Simulation summary

We ran r²SCAN on the neutral point defect V_{Sr} (next to 12 Rh and 6 Zn) in Sr2Rh5Zn5 [Pmmm] (calculated in a cell of 24 atoms) and found that its average displacement of first-nearest-neighbor atoms away from the defect site is -0.088 Å and its maximum change in position of a host atom is 0.580 Å.
We ran LDA on the point defect Ga_{Cd} (site 2 of 2) in Cd2Zn3Te5 [Cm] (site fraction 1/6) (remark: doubtful: the moment doesn't fit the electron count, so bands are partly filled on this k-mesh) and found that its total spin magnetic moment of the cell is 0.616 Bohr magnetons and its max. atomic spin moment ms is 0.159 Bohr magnetons.